DFT results

* ordered Sn0.5Si0.5C3 (space group Amm2), uniaxial strain ∥ [010]: -2%: rev-vdW-DF2 (remark: doubtful: the cells may differ in a second way, such as a distortion that only some of them made, so their differences needn't come from the stated change) 193 nm refractive index 1.220, Im(ñ) at 193 nm 1.024
* TlTaF8 (thallium tantalum fluoride) (space group Amm2): PBEsol (remark: doubtful: two programs disagree under PBEsol) 193 nm refractive index 1.968, Im(ñ) at 193 nm 0.532
* D022 InPd3: PBEsol (remark: doubtful: two programs disagree under PBEsol) 193 nm refractive index 1.454